An O atom (bonded to 1 Ga and 2 Zn; 2.68 Å from the defect) at interstitial H (charge -1; as H on metal; nearest metals Ga at 1.6 Å, Zn at 1.7 Å, Zn at 2.7 Å, Ga at 2.7 Å and Ga at 3.2 Å) in amorphous gallium-zinc oxide (1:1 Ga:Zn) was studied in LAK on r²SCAN geometries (remark: such values missed their lab check; a learned potential made the glass; usually not the lowest form at this charge; includes a lasting rearrangement of the glass), where its quadrupole coupling C_Q of ¹⁷O equals 3.95 MHz.
A Ni-on-Zr substitution (NiZr) in monoclinic ZrO2 (charge -2, spin 1, about C1 symmetry, nucleus: O with 2 Zr at 2.01 to 2.09 Å and 1 Ni at 2.11 Å, 2.11 Å from the atom with the most spin) was studied in HSE, where its principal ¹⁷O hyperfine value (smallest in size) equals -16.0 MHz, its principal ¹⁷O hyperfine value (middle in size) equals -16.1 MHz, its principal ¹⁷O hyperfine value (largest in size) equals -26.6 MHz and its core-polarization part of the isotropic ¹⁷O hyperfine coupling equals 2.02 MHz.
Within HSE, the complex formed by a Ga-on-Si substitution and a Sn-on-Si substitution (GaSi–SnSi) in α-quartz SiO2 (q = 0, S = 1/2, approximately C1 symmetry) is found to have a net spin on all the Ga atoms of -0.01 electrons, a net spin on all the O atoms of 1.02 electrons, a net spin on all the Si atoms of 0.00 electrons and a net spin on all the Sn atoms of -0.01 electrons.
Within PBEsol ΔSCF on r²SCAN+rVV10 geometries, an O atom (bonded to C and Sn, and to Cu of the surface; one of 2 alike) of intact adsorbed Sn(OMe)4 on bare Cu(111) (coverage 1.14 per nm²) (remark: not checked against measurements; partly dissociated, with a bond stretched by over 18%) is found to have a core-level O 1s binding-energy shift (relative to O bonded to C and Sn in gaseous Sn(OMe)4, after adding the adsorbate-free surface's work function) of -1.98 eV.
The band of the bend of NH bonded to three Ti (9 modes per cell) at the reacting site after the step N-H* + MoO2Cl2 → N-MoO2Cl* + HCl on TiN(111) with a full layer of NH in place of the next N layer (0.9 nm² surface cell) was studied in rev-vdW-DF2 (remark: not checked against measurements; an idealized termination; the product may have lower forms), where its infrared intensity (per cell, field normal to the surface) equals 11 km/mol.
Au_Mo substitutional defect in amorphous MoN (mean value over the sites sampled) was studied in r²SCAN (remark: a learned potential made the glass), where its Bader charge of Au equals -0.14 e, its Bader volume of Au equals 18.1 Å³, its magnetic moment of Au equals 0 μB and its distance from Au to its nearest atom equals 2.17 Å.
Diffusion of interstitial Ga in Ti2AlC in P63/mmc, hexagonal was studied in RPBE on r²SCAN geometries (remark: not checked against measurements), where its migration barrier (within the (001) plane) equals 0.09 eV, its upper bound on the migration barrier (in all three dimensions) equals 6.96 eV and its solution energy at the highest saddle (against bulk Ga) equals 0.53 eV.
A C-on-Se substitution (CSe) in Zn4SeS3 in P-43m, cubic (alloy with ordered site occupancies) was studied in r²SCAN with HSE06 band edges (remark: the host's gap may be too narrow), where its transition level above valence band (+2/0) equals 0.38 eV, its transition level below conduction band (+2/0) equals 2.65 eV, its transition level above valence band (0/-1) equals 0.83 eV, its transition level below conduction band (0/-1) equals 2.21 eV, its transition level above valence band (-1/-2) equals 1.79 eV and its transition level below conduction band (-1/-2) equals 1.24 eV.
The recoil ejection of HfCl from the surface of amorphous HfO2 with 6.7 OH per nm², then modified (OH replaced by Cl: 3.3 per nm²) (kick along the outward normal to the group HfCl as a whole with ligands that it shared with its neighbours, which has 5 Hf-O, 1 Hf-Cl and 1 Cl-Hf bonds to the surface and whose Hf lies 3.39 Å below the highest atom, 1.19 nm² cell at 0 K, one trajectory after a recoil of 14.33 eV, the departing fragment being the kicked atoms with any ligands that hung on them, less any that have broken away) was studied in r²SCAN molecular dynamics (remark: may be off, as the trajectory didn't conserve energy well; a learned potential made the glass), where its force pulling the departing fragment back (at 178.3 fs) equals 1.78 eV/Å, its force pulling the departing fragment back (at 232.09 fs) equals 2.21 eV/Å, its force pulling the departing fragment back (at 352.27 fs) equals -2.03 eV/Å, its force pulling the departing fragment back (at 460.23 fs) equals -0.78 eV/Å and its force pulling the departing fragment back (at 549.28 fs) equals -1.01 eV/Å.
A N-on-O substitution (NO) in cubic Sc2O3 in Ia-3, cubic (μ_tot(q = +2) = 1 μB, μ_tot(q = +1) = 0 μB) was studied in r²SCAN (remark: such values missed their lab check), where its emission width at 0 K (electron capture at charge +2) equals 0.64 eV.
H interstitial in amorphous Sn-Zn-O (Sn:Zn = 1:1) (q = -1, hydroxyl with O–Sn = 2.12 Å and O–Zn = 2.21 Å, next O at 1.88 Å from H) was studied in r²SCAN (remark: a learned potential made the glass; this method's wavenumbers just missed their lab check), where its harmonic O-H stretch wavenumber equals 3683 cm-1, its O-H bond length equals 0.965 Å and its Bader charge of H equals 0.58 e.
A Zn atom (bonded to 4 O; 3.00 Å from the defect) (the higher in shift of 2 such) at interstitial H (charge -1; as a hydroxyl; nearest metals In at 2.5 Å, In at 2.5 Å, Zn at 2.9 Å, In at 2.9 Å and Zn at 3.0 Å) in amorphous In-Ga-Zn oxide (In:Ga:Zn = 2:1:3) was studied in r²SCAN (remark: not checked against measurements; a learned potential made the glass; metals trap two of the electrons, and in HSE06 such forms are almost never as stable as charge +1; includes a lasting rearrangement of the glass; without the cell's charged background, about 0.2 eV higher per unit of positive charge; with the core hole its sign may differ), where its initial-state Zn 1s binding-energy shift (relative to its element's mean in the defect-free film) equals 0.31 eV and its initial-state Zn 1s binding-energy shift (relative to the same atom without the defect) equals 0.09 eV.
The S primary knock-on atom (PKA) in MoS2 (2H phase, Mo coordination 3, 150 atoms, 0 K, r2SCAN+rVV10 a and c, recoil ~3° from the direction of one bond, toward the neighbour, 3° from the nearest bond, polar angle 47° from c, impact parameter 0.1 Å relative to the Mo atom 2.4 Å ahead, one trajectory, recoil energy 24.8 eV) was studied in r²SCAN molecular dynamics, where its time of the highest potential energy equals 111.5 fs, its distance of the struck atom from its site (at the highest potential energy) equals 3.11 Å, its closest Mo-Mo approach in the cell equals 2.49 Å, its closest Mo-S approach in the cell equals 1.49 Å and its closest S-S approach in the cell equals 1.79 Å.
A Ru-on-Al substitution (RuAl) in GaAl3P4 in P-43m, cubic (alloy with ordered site occupancies) was studied in DD-RSH-CAM, where its highest stable charge equals 1 e.
an extra Cl atom in amorphous W64B20N16 (mean over cells, without zero-point energy) was studied in r²SCAN (remark: not checked against measurements; an unconverged hop may be higher; leaves out a cell with no converged saddle; for H in metallic glasses such barriers are mostly above the measured ones; a learned potential made the glass), where its activation energy of permeation (per atom, from Cl2 gas) equals 5.22 eV.
Within r²SCAN, iron on the boron sublattice at the B-core 30° Shockley partial dislocation in BAs in F-43m, cubic (Burgers vector 1/6⟨112⟩, line along ⟨110⟩, glide plane (111), core structure: glide set, with its core atoms paired along the line, one defect per 13.5 Å of line) (remark: this method missed its lab check in Si; the clean dislocation would itself be charged; an electronic state is unsure) is found to have a binding energy to the dislocation (positive if they attract, Fermi level at mid-gap, charge 0 at the core and -1 in the bulk) of 1.12 eV.